First-principles data

formula & symmetry & functional & remark & E$_{form}$ [eV atom⁻¹] \\
\hline
AgAlCuTi & F$\bar{4}$3m, no. 216 & HSE06 & - & -0.13 \\
HfN$_{2}$Ti$_{3}$ & P4mm, no. 99 & PBEsol & - & -1.32 \\
FeGe$_{2}$MgZr & C2/m, no. 12 & r²SCAN & - & -0.29 \\
Cu$_{2}$La$_{3}$Zn$_{4}$ & C2/m, no. 12 & AM05 & doubtful: it includes the strain energy of another functional's geometry & -0.21 \\